DFT results

According to PBE+U, Li₄Ti₅Ni₃O₁₆ [Cm] has a ΔHf of -2.65 eV per atom.

At the PBEsol level, PbSiAs₂ [R3m] shows a ΔHf of 0.27 eV per atom.